Relaxed structures from a DFT study of a Si vacancy near the interface of SiO2 on Si(111)

They can include metastable forms and reference structures, such as a clean host or a free molecule. Learned potentials proposed many of the starting structures, and made any amorphous part.

A periodic cell (H12O170Si363, charge -2), relaxed in HSE06:
545
Lattice="11.5491 13.3358 0 -11.5491 13.3358 0 -0.2515 0.7446 30.4363" pbc="T T T"
Si -2.008 3.628 0.569
Si -1.994 16.94 0.6
Si -0.107 0.284 0.71
Si 3.756 6.939 0.748
Si -5.943 10.347 0.705
Si -1.957 10.276 0.732
Si 5.595 10.343 0.707
Si -3.919 13.55 0.716
Si 7.602 13.546 0.673
Si 0.026 20.237 0.749
Si -1.969 23.596 0.686
Si 1.849 23.616 0.744
Si 1.957 3.461 0.763
Si 0.026 6.935 0.782
Si 1.837 10.304 0.803
Si -0.1 13.623 0.761
Si -7.766 13.732 0.812
Si 1.947 16.784 0.827
Si 3.751 20.261 0.753
Si -3.935 6.86 0.869
Si 3.768 13.734 0.869
Si -5.84 16.921 0.891
Si 5.64 16.918 0.909
Si -3.931 20.193 0.868
Si -3.959 9.177 1.377
Si 7.584 9.173 1.368
Si 7.645 15.806 1.417
Si -0.09 2.51 1.453
Si 1.895 5.73 1.495
Si -1.937 5.813 1.496
Si -7.794 9.154 1.526
Si 3.749 9.159 1.545
Si -9.696 12.525 1.459
Si -5.869 12.531 1.535
Si 5.673 12.527 1.541
Si 9.54 12.476 1.484
Si -3.865 15.792 1.503
Si -0.091 15.833 1.537
Si -1.936 19.136 1.498
Si 1.892 19.06 1.52
Si -0.06 22.476 1.504
Si -0.061 9.17 1.592
Si -1.991 12.483 1.562
Si 1.841 12.537 1.552
Si -5.887 19.156 1.596
Si 5.661 19.156 1.603
Si -7.726 15.844 1.777
Si 3.789 15.825 1.875
Si -0.079 2.495 3.83
Si -3.93 9.17 3.779
Si 7.614 9.16 3.769
Si -9.699 12.499 3.83
Si 9.544 12.481 3.841
Si 7.643 15.813 3.802
Si -1.96 5.812 3.85
Si 1.87 5.784 3.857
Si -7.774 9.152 3.874
Si 3.772 9.159 3.89
Si -5.849 12.5 3.887
Si -1.974 12.5 3.933
Si 1.822 12.516 3.933
Si 5.684 12.498 3.892
Si -3.845 15.781 3.905
Si -0.082 15.801 3.929
Si -1.959 19.13 3.857
Si 1.867 19.109 3.881
Si -5.863 19.159 3.925
Si 5.683 19.162 3.93
Si -0.074 22.477 3.854
Si -0.075 9.208 3.955
Si -7.753 15.827 4.062
Si 3.735 15.794 4.172
Si -3.904 4.705 4.607
Si -2.011 8.048 4.617
Si 1.847 8.02 4.631
Si -5.833 8.064 4.646
Si 5.711 8.061 4.646
Si -7.782 11.384 4.645
Si -3.917 11.372 4.643
Si 7.62 11.365 4.618
Si 9.555 14.707 4.62
Si -3.908 18.035 4.619
Si -2.014 21.374 4.603
Si 1.852 21.354 4.625
Si -0.072 24.711 4.617
Si -0.058 4.698 4.652
Si 3.776 4.726 4.734
Si 3.757 11.387 4.676
Si -9.722 14.702 4.67
Si -5.801 14.706 4.697
Si 5.743 14.709 4.694
Si -0.059 18.026 4.688
Si 3.782 18.058 4.749
Si -0.073 11.434 4.84
Si -1.944 14.679 4.843
Si 1.77 14.671 4.891
Si -3.909 4.711 6.965
Si -0.063 4.704 6.999
Si -2.006 8.049 6.979
Si 1.857 8.024 6.973
Si -5.832 8.066 7
Si 5.711 8.061 6.999
Si -7.775 11.377 7.004
Si -3.898 11.377 7.001
Si 3.756 11.387 7.03
Si 7.629 11.361 6.979
Si -9.713 14.695 7.024
Si -5.813 14.694 7.031
Si 5.739 14.698 7.026
Si 9.557 14.705 6.98
Si -0.063 18.025 7.031
Si -3.911 18.051 6.967
Si -2.003 21.373 6.975
Si 1.853 21.365 6.978
Si -0.076 24.708 6.975
Si 3.783 4.713 7.057
Si 3.786 18.065 7.064
Si -0.067 11.549 7.266
Si -1.84 14.631 7.273
Si 1.71 14.627 7.307
Si -0.089 0.247 7.789
Si -1.995 3.596 7.752
Si 1.85 3.589 7.788
Si -3.919 6.93 7.774
Si -0.073 6.933 7.755
Si 3.784 6.941 7.778
Si 1.821 10.236 7.758
Si -5.831 10.285 7.78
Si -1.97 10.259 7.785
Si 5.696 10.28 7.78
Si -7.766 13.602 7.789
Si -3.894 13.6 7.796
Si 3.791 13.625 7.796
Si 7.652 13.578 7.777
Si -5.822 16.93 7.761
Si -2.018 16.926 7.763
Si 1.877 16.926 7.801
Si 5.731 16.934 7.762
Si -3.926 20.268 7.773
Si -0.071 20.262 7.764
Si 3.791 20.291 7.783
Si -1.994 23.594 7.768
Si 1.841 23.587 7.754
Si -0.014 13.629 8.914
Si -1.999 3.602 10.1
Si 1.851 3.593 10.132
Si -3.932 6.929 10.136
Si -0.064 6.945 10.112
Si 3.786 6.926 10.118
Si -5.845 10.272 10.135
Si -2.019 10.284 10.132
Si 1.851 10.251 10.094
Si 5.705 10.269 10.134
Si -3.912 13.542 10.128
Si 3.781 13.576 10.142
Si 7.635 13.576 10.123
Si 11.449 13.579 10.145
Si -5.805 16.92 10.102
Si -1.978 16.947 10.094
Si 1.834 16.946 10.129
Si 5.722 16.923 10.103
Si -3.924 20.267 10.135
Si -0.063 20.271 10.121
Si 3.782 20.274 10.124
Si -1.995 23.599 10.133
Si 1.828 23.578 10.108
Si -7.776 13.596 10.151
Si 1.696 12.548 10.571
Si -0.082 15.645 10.573
Si -1.862 12.565 10.703
Si -0.089 2.482 10.88
Si -1.984 5.831 10.876
Si 1.859 5.818 10.898
Si 3.767 9.148 10.868
Si -7.78 9.159 10.874
Si -3.915 9.157 10.908
Si -0.091 9.16 10.911
Si -9.713 12.459 10.88
Si -5.846 12.487 10.929
Si 5.712 12.486 10.927
Si -7.744 15.849 10.877
Si -3.884 15.783 10.855
Si 3.787 15.839 10.857
Si 7.645 15.801 10.878
Si -5.853 19.132 10.899
Si 5.692 19.134 10.901
Si -1.988 19.163 10.881
Si 1.867 19.158 10.906
Si -3.917 22.496 10.912
Si -0.088 22.475 10.944
Si 9.528 12.475 10.957
Si 1.758 12.471 12.988
Si -0.094 15.742 12.985
Si -2.023 12.495 13.127
Si -0.088 2.481 13.22
Si -1.974 5.833 13.223
Si 3.756 9.149 13.195
Si -9.726 12.438 13.223
Si -3.883 15.788 13.197
Si 7.653 15.793 13.224
Si -7.733 15.872 13.221
Si 3.805 15.867 13.199
Si -1.971 19.162 13.219
Si 3.753 22.482 13.21
Si 1.87 5.814 13.257
Si -0.106 9.138 13.284
Si -3.92 9.164 13.259
Si -5.853 12.479 13.283
Si 5.688 12.481 13.28
Si 9.491 12.48 13.328
Si -5.864 19.125 13.255
Si 1.862 19.143 13.255
Si 5.679 19.125 13.257
Si -3.913 22.494 13.27
Si -0.107 22.463 13.321
Si 1.858 14.688 13.735
Si -9.665 14.704 13.825
Si -5.858 8.039 13.93
Si 5.688 8.04 13.928
Si 3.695 11.383 13.903
Si -3.888 18.018 13.912
Si -0.065 17.959 13.904
Si 7.658 18.028 13.921
Si -0.06 4.7 14.007
Si 1.855 8.035 14.022
Si -7.786 11.351 14.015
Si -0.132 11.396 13.965
Si -5.828 14.734 13.997
Si -1.954 14.694 14.007
Si 5.705 14.734 14.003
Si 1.859 21.36 14.041
Si -2.039 8.019 14.112
Si -3.925 11.374 14.095
Si 9.565 14.718 14.103
Si -2.041 21.34 14.131
Si -0.129 24.704 14.059
Si 7.571 11.348 14.169
Si -7.785 18.06 14.161
Si 3.76 18.052 14.154
Si 1.902 14.667 16.024
Si -9.626 14.677 16.106
Si -5.867 8.032 16.242
Si 5.685 8.031 16.24
Si -3.867 17.987 16.227
Si 7.681 17.989 16.236
Si 3.698 11.344 16.269
Si -0.188 11.367 16.336
Si -5.835 14.742 16.338
Si 5.702 14.741 16.348
Si -0.032 18.001 16.272
Si -0.03 4.704 16.354
Si 1.867 8.03 16.374
Si -7.824 11.335 16.357
Si -1.938 14.73 16.412
Si 1.87 21.365 16.391
Si -0.19 24.694 16.415
Si -2.083 7.952 16.51
Si -4.005 11.333 16.527
Si 9.595 14.736 16.495
Si -2.081 21.276 16.528
Si 7.525 11.325 16.582
Si -7.786 18.066 16.603
Si 3.758 18.061 16.595
Si 1.742 10.275 17.036
Si -11.484 13.619 17.049
Si -7.751 13.579 17.007
Si 0.066 13.614 17.003
Si 3.766 13.575 16.954
Si 1.811 3.447 17.132
Si -4.107 6.788 17.141
Si -0.051 6.922 17.147
Si -3.925 13.635 17.107
Si 1.807 16.762 17.082
Si -5.759 16.971 17.134
Si 5.785 16.974 17.139
Si -4.11 20.116 17.145
Si -0.043 20.217 17.11
Si 1.753 23.604 17.081
Si -1.942 3.671 17.22
Si -5.99 10.151 17.239
Si 5.522 10.157 17.215
Si 7.598 13.634 17.157
Si -1.936 16.991 17.184
Si 3.842 7.049 17.278
Si -2.069 10.184 17.262
Si 3.847 20.38 17.287
Si -2.079 23.504 17.3
H 3.673 13.599 18.432
H -7.804 13.621 18.486
O -10.997 13.791 18.628
O 0.546 13.779 18.588
O 1.529 2.993 18.715
O -4.645 6.467 18.696
O 1.624 10.306 18.672
O -4.078 13.852 18.738
O 1.525 16.305 18.664
O -5.44 17.207 18.747
O -4.659 19.793 18.696
O 1.636 23.647 18.715
O 5.204 9.862 18.834
O 7.427 13.841 18.786
O -1.813 17.221 18.829
O 6.116 17.218 18.75
O -1.824 3.9 18.862
O 4.13 7.441 18.885
O -6.29 9.845 18.86
O -2.022 10.019 18.92
O 4.145 20.775 18.891
O -2.032 23.343 18.955
Si 0.176 20.117 19.441
Si 0.163 6.82 19.474
Si -10.343 14.966 19.528
Si 1.199 14.951 19.491
Si -4.999 18.495 19.632
Si 6.552 18.509 19.633
Si -6.999 8.727 19.826
Si 4.524 8.737 19.811
H 1.214 19.14 19.842
H 1.214 5.853 19.861
O -1.287 6.256 20.036
O -1.286 19.581 19.996
O 0.621 21.582 20.046
O 0.591 8.289 20.079
Si 1.6 9.568 20.097
O -3.606 11.695 20.129
Si -3.518 13.301 20.126
Si 1.615 22.87 20.118
Si -2.032 4.812 20.193
O 7.946 11.696 20.174
Si 8.021 13.303 20.168
O 2.539 14.429 20.235
Si -2.025 18.135 20.16
O -1.996 13.773 20.327
O 9.545 13.784 20.337
O -8.999 14.438 20.257
O -3.625 4.905 20.441
Si -2.658 10.408 20.351
O -3.617 18.224 20.419
Si -2.666 23.734 20.385
O 3.126 9.201 20.477
O 3.149 22.524 20.49
O 0.14 1.894 20.708
O 0.136 15.227 20.674
O -6.229 18.684 20.686
O 5.314 18.707 20.675
O -3.556 9.248 21.023
O -3.572 22.573 21.038
O -6.01 8.503 21.118
O 5.519 8.508 21.098
O 1.107 10.655 21.174
O 1.1 23.926 21.218
O -4.35 13.895 21.342
O -1.501 10.732 21.412
O 7.209 13.902 21.395
Si -0.897 14.224 21.406
Si 10.656 14.212 21.418
O -1.507 24.04 21.448
O -1.439 4.137 21.518
O 4.751 14.732 21.542
O -1.424 17.481 21.493
O -6.786 14.75 21.559
Si -8.383 14.812 21.691
Si 3.152 14.802 21.671
O -0.143 12.901 21.932
O -0.136 26.213 21.909
Si -4.819 9.15 22.031
Si 6.703 9.14 22.03
Si -0.116 11.289 21.992
Si -0.116 24.602 22.011
O -8.845 16.306 22.125
O 2.702 16.299 22.105
Si -6.351 18.818 22.294
Si 5.192 18.837 22.282
Si -5.503 14.234 22.374
Si 6.016 14.226 22.391
O 1.423 6.863 22.593
O -5.21 10.601 22.63
O 6.308 10.59 22.626
O -1.521 15.109 22.618
O 10.038 15.088 22.639
O 1.417 20.205 22.584
O -4.904 6.061 22.685
O -4.896 19.38 22.689
O 3.962 6.429 22.781
O -8.902 13.786 22.84
O 2.628 13.784 22.827
Si -1.127 16.676 22.843
O 3.957 19.781 22.774
Si -1.127 3.323 22.86
H 0.65 7.292 22.959
H 0.63 20.605 22.954
O -6.437 17.423 23.109
O 5.105 17.434 23.082
O 0.412 3.439 23.24
O 5.587 12.947 23.242
O 0.413 16.774 23.223
O -5.918 12.967 23.25
O -4.406 8.372 23.413
O -4.942 15.338 23.395
O 6.537 15.319 23.442
O -4.439 21.7 23.414
Si 1.976 3.396 23.512
O 0.031 10.818 23.518
Si 1.976 16.73 23.493
O 0.025 24.175 23.549
Si 2.564 6.352 23.62
Si 2.559 19.69 23.61
Si -5.481 11.569 23.887
Si 6.042 11.557 23.883
Si -4.501 6.873 24.003
O 2.428 18.152 24.041
Si -4.511 20.201 24.008
O -1.882 3.963 24.121
O 2.429 4.816 24.062
O -1.872 17.332 24.103
Si -5.551 16.595 24.175
Si 5.957 16.615 24.179
Si 2.265 14.05 24.39
Si -9.277 14.05 24.4
O -3.108 6.297 24.622
O -9.207 15.64 24.645
O 2.34 15.64 24.628
O -3.115 19.643 24.64
O -10.792 13.601 24.674
O 0.754 13.605 24.687
O -6.719 11.078 24.792
O 4.816 11.06 24.802
O -4.323 17.383 24.833
O 7.207 17.386 24.82
Si 0.718 10.581 24.946
O -4.207 11.768 24.883
O 7.324 11.765 24.866
H 9.867 13.102 24.893
H -1.693 13.16 24.938
O 2.373 7.14 25.032
O 2.295 10.894 24.957
O 2.37 20.473 25.025
Si 0.732 23.92 24.964
O 2.311 24.22 24.955
Si -2.909 4.733 25.067
Si -2.894 18.078 25.076
O -5.733 19.959 25.063
O 5.832 19.966 25.066
O 0.593 9.02 25.292
O -8.236 13.259 25.345
O 3.314 13.26 25.33
O 0.596 22.359 25.3
O -6.505 16.161 25.401
O 4.983 16.248 25.41
Si -7.992 11.677 25.582
Si 3.546 11.678 25.583
Si -0.427 26.401 25.639
Si -0.426 13.075 25.661
O -0.013 11.539 26.016
O 0.018 24.885 26.043
Si 1.475 7.945 26.11
Si 1.47 21.268 26.106
Si -4.021 11.979 26.483
Si 7.533 11.987 26.461
O -2.452 4.633 26.614
O -2.424 17.964 26.621
Si -5.81 19.611 26.648
Si 5.759 19.633 26.655
O 8.932 11.304 26.908
O -4.076 13.537 26.893
O 7.516 13.551 26.854
O 0.352 7.162 27
O -2.616 11.328 26.953
O -0.521 13.937 27.01
O 10.982 13.967 26.958
Si -6.453 16.588 26.961
Si 5.091 16.628 26.978
O -5.764 18.051 27.041
O 0.337 20.472 26.969
O 5.816 18.076 27.071
O -4.49 7.069 27.176
O 2.482 8.604 27.192
O -7.779 11.462 27.174
O 3.764 11.472 27.175
O -4.498 20.351 27.178
O 2.466 21.916 27.205
O 4.375 6.822 27.277
O -5.192 11.22 27.259
O 6.358 11.272 27.272
O 4.383 20.165 27.269
O -7.912 16.652 27.619
O 5.931 15.485 27.73
O 3.657 16.69 27.691
O -0.608 3.149 27.809
O -0.917 9.405 27.806
O -5.619 15.488 27.782
O -3.049 15.734 27.79
O 8.498 15.742 27.827
O -0.599 16.467 27.823
O -0.924 22.71 27.799
Si -2.12 3.706 27.904
O -9.973 15.114 27.944
Si -2.11 17.026 27.912
Si 3.767 8.099 28.034
O 4.887 9.251 28.029
Si -6.54 10.845 28.022
Si 5.01 10.856 28.014
Si -4.24 14.695 28.008
Si 7.306 14.693 27.979
O 1.601 15.13 27.977
Si 3.754 21.418 28.048
Si -0.02 1.659 28.06
O -2.065 7.077 28.119
Si -0.633 7.826 28.112
O -6.689 9.245 28.076
Si -2.23 10.3 28.14
Si 0.007 14.989 28.1
O -2.075 20.386 28.114
Si -0.641 21.127 28.093
Si -2.244 23.609 28.098
O -3.481 22.571 28.242
Si -3.562 7.65 28.327
O -3.464 9.26 28.302
Si -3.572 20.963 28.313
Si -8.854 15.971 28.728
Si 2.706 15.988 28.782
O -2.317 4.432 29.34
O -2.314 17.72 29.366
O -0.452 1.08 29.5
O 3.39 7.701 29.538
O -2.052 11.112 29.518
O -6.466 11.383 29.531
O 5.063 11.363 29.534
O -4.194 14.109 29.505
O 7.304 14.079 29.467
O -0.422 14.429 29.548
O 0.013 20.96 29.549
O 3.376 20.991 29.543
O -2.086 24.428 29.473
O 1.993 3.816 29.604
O 0.004 7.69 29.579
O -8.036 14.911 29.646
O -4.262 7.229 29.699
H 1.574 11.039 29.747
O 3.513 14.924 29.705
O 1.983 17.149 29.666
O -4.262 20.571 29.698
H 1.61 24.326 29.688
H -6.199 17.647 29.841
H 5.175 17.649 29.871
